Calculated properties

Compound, Space group, System, Functional, Remark, Result
an extra S atom in amorphous Ti42Si8N50, -, "in one cell, at the highest saddle of the easiest endless path, with nearby atoms Ti 2.36, Ti 2.54, N 2.55, Ti 2.56, N 2.64, Ti 2.67, Ti 2.74, Ti 2.98 Å away, without zero-point energy", DFT-r2SCAN, not checked against measurements; for H in metallic glasses such barriers are mostly above the measured ones; a learned potential made the glass, per-atom activation energy of the permeation coefficient with spin-triplet S2 gas as the reference 2.24 eV
vapor-phase conversion of ScH2Cl and BH3 into ScH3 and BH2Cl by exchange of ligands, -, -, ωB97X-D3(BJ), -, entropy change of the reaction at 298 K and 1 bar -0.9 J/(mol K); zero-point energy correction to the reaction enthalpy -4.9 kJ/mol
C, Fd-3m, "Mg on C's site next to N on C's site, charge 0, spin 1/2, about Cs symmetry, nucleus: Mg with 1 N at 1.80 Å and 11 C at 1.84 to 2.57 Å, part of the defect, 1.87 Å from the atom with the most spin", PBEsol on HSE06 geometries, not a gapped ground state in this method, ²⁵Mg nuclear quadrupole coupling constant 15.5 MHz; atomic spin population (Voronoi partitioning) 0.066 electrons
alpha-PdCl2(110), -, "reaction Pd(PEt3)* + 2 Cl* → Pd vacancy + PdCl2(PEt3)(g) at a top Pd atom (originally bonded to 4 Cl), 1.55 nm² cell", HSE06-D3(BJ)//r2SCAN+rVV10, not checked against measurements, desorption energy of the volatile etch product 3.83 eV
a-InGaO (In:Ga = 2:1), -, "O atom (bonded to 3 In and 1 Ga at 1.91 to 2.30 Å), defect-free, quenched sample 5", DFT-r2SCAN, such values missed their lab check; a learned potential made the glass, nuclear quadrupole coupling constant C_Q of ¹⁷O -3.59 MHz; asymmetry parameter η of the electric field gradient tensor 0.60
ordered Hf0.5Zr0.5O2, Pc, "yttrium substitutional on hafnium, polar orthorhombic phase, Hf and Zr in alternate (001) planes, charge 0, spin 1/2, about C1 symmetry, nucleus: O with 1 Hf at 2.02 Å, 1 Zr at 2.14 Å and 1 Y at 2.43 Å, 2.36 Å from the atom with the most spin", DFT-HSE06, "a lower, rearranged state exists; the defect's images may have set the spin's place", isotropic ¹⁷O HFCC -38.7 MHz; anisotropic ¹⁷O hyperfine coupling constant b (A∥ = a + 2b) -52.7 MHz; ¹⁷O nuclear quadrupole coupling e²Qq/h -5.32 MHz; η_Q 0.50; atomic spin population (Voronoi partitioning) 0.326 electrons; s contribution to the site's PAW-sphere spin magnetisation 0.007 electrons
monoclinic HfO2, P21/c, "Sr on Hf's site next to Ta on Hf's site, charge -2, spin 1/2, about C1 symmetry, nucleus: Hf with 7 O at 2.04 to 2.25 Å, 3.54 Å from the atom with the most spin", DFT-HSE06, -, atomic spin population (Voronoi partitioning) 0.003 electrons; d contribution to the site's PAW-sphere spin magnetisation 0.003 electrons
"HI* on CO-precovered Ru(0001), 9.8 CO nm⁻²", -, 1.02 nm² cell, optB88-vdW//rev-vdW-DF2, the same calculation in rev-vdW-DF2 missed its lab check on clean surfaces, E_ads (negative if bound) -0.58 eV
Ta(CH3)2Cl2* dissociation into Ta(CH3)Cl2* + CH3* on the nitrogen-terminated (10-11) surface of ε-TaN, -, -, harmonic transition-state theory on RPBE//rev-vdW-DF2, an earlier saddle may be higher, "log₁₀ of the forward rate constant k_f (s⁻¹) at 200 °C 12.5; log₁₀ of the forward rate constant k_f (s⁻¹) at 300 °C 12.8; log₁₀ of the forward rate constant k_f (s⁻¹) at 400 °C 13.0; log10 of the reverse rate coefficient in s⁻¹ per surface site at 300 °C, for unit coverages of the reacting species 2.7"
reaction MoOCl4* + SiI3* → MoOCl3* + SiClI3* on tetragonal MoSi2(110) with a mixed Mo/Si termination, -, -, RPBE//rev-vdW-DF2, "close to its periodic image, so may depend on the cell's size", "E_TS − E_IS, with the reactants adsorbed separately as the initial state 1.29 eV"
bare Cu(110) surface, -, "C atom (in C3H9Si; bonded to 3 H and Si; one of 3 alike) of the adsorbed product of the step SiMe3(NMe2) → SiMe3* + NMe2*, coverage 0.93 per nm²", RPBE ΔSCF on r2SCAN+rVV10 geometries, not checked against measurements; the product may have lower forms, "core-level C 1s binding-energy shift (relative to C bonded to 3 H and Si in gaseous SiMe3(NMe2), after adding the adsorbate-free surface's work function) -1.60 eV"
surface reaction SiH4* + F* → SiH3* + HF* on the Si-terminated Mo5Si3(110) surface, -, -, r2SCAN+rVV10//rev-vdW-DF2, not checked against measurements, "reaction energy relative to isolated adsorbed species, without coadsorbate interactions 0.91 eV"
otherwise clean (110)-oriented GaSb surface, -, "reaction AsH2C(CH3)3(g) + CH3* → AsHC(CH3)3* + CH4(g) (exchange with a surface group; the molecule's H atom bonds to the surface group's C atom, and the rest of the molecule stays on the surface) at a surface Ga atom, a neighbouring Sb bears H, 1.58 nm² cell", r2SCAN+rVV10, not checked against measurements, "surface reaction barrier from the adsorbed reactant, E_act 1.25 eV; apparent activation energy (TS relative to the separated reactants) 0.21 eV; energy barrier of the reverse surface reaction, from adsorbed products 1.34 eV"
elementary step Al(CH3)2* + NiCl2* → Al(CH3)2Cl* + NiCl* on Al-terminated NiAl(100), -, -, RPBE//rev-vdW-DF2, "close to its periodic image, so may depend on the cell's size; further bonds break past the saddle", "E_TS − E_IS, with the reactants adsorbed separately as the initial state 0.55 eV"
P substituting for Mo at the coincidence interface of tetragonal MoSi2(110) with Si-terminated 3C-SiC(111), -, "substituting for Mo 0.7 Å from the interface plane, one solute atom per 0.71 nm², matched at 4:9 surface cells, rotated by 0.1°, SiC strained by -2% and -2.3%", DFT-r2SCAN, "not checked against measurements; an idealized interface, with no sites tried inside the SiC", energy change on moving the solute from a substitutional site in bulk MoSi2 to the segregation site -3.50 eV
gaseous Mn(allyl)2, -, name: bis(allyl)manganese, G0W0@ωB97X-D3(BJ)//ωB97X-D3(BJ), not checked against measurements; a ground state's spin is unsure, "binding energy of the occupied level numbered 7 from the HOMO, degenerate sets counted once 9.2 eV; binding energy of the occupied level numbered 8 from the HOMO, degenerate sets counted once 9.5 eV; binding energy of the occupied level numbered 9 from the HOMO, degenerate sets counted once 9.6 eV; binding energy of the occupied level numbered 10 from the HOMO, degenerate sets counted once 10.5 eV; binding energy of the occupied level numbered 11 from the HOMO, degenerate sets counted once 10.8 eV; binding energy of the occupied level numbered 12 from the HOMO, degenerate sets counted once 12.1 eV"